r2SCAN+rVV10 run on YMgCo2Ni2 (space group Imm2, No. 44) finished: V/N = 14.2 Å3/atom
r2SCAN meta-GGA run on MgNi2Sb(10-12) slab (space group P63/mmc, No. 194), no spin finished: electron work function = 4.14 eV
RPBE run on MnFe2Ga3(1 3 1) slab (space group Cmmm, No. 65) finished: E_ads(O) from RPBE = -0.05 eV
HSE06 hybrid DFT run on CuCdAlS3 (space group C2221, No. 20) finished: computed electronic band gap = 2.47 eV